{"compound": "monolayer NbOCl2 in the NbOI2 structure", "system": "coherent single-domain switching under +2% biaxial strain, lattice vectors fixed", "method": "r2SCAN+rVV10", "remark": "not checked against measurements", "switching barrier [meV per 8-atom cell]": 79.43}
{"compound": "monolayer NbOBr2 in the NbOI2 structure", "system": "coherent single-domain switching under +1% biaxial strain, lattice vectors fixed", "method": "r²SCAN", "remark": "not checked against measurements", "switching barrier [meV per 8-atom cell]": 54.51}
{"compound": "an NbOI2-type monolayer of NbOI2", "system": "uniform polarization reversal at fixed lattice", "method": "HSE06 on r2SCAN+rVV10 geometries", "remark": "not checked against measurements; not at this method's own saddle", "switching barrier [meV per 8-atom cell]": 30.29}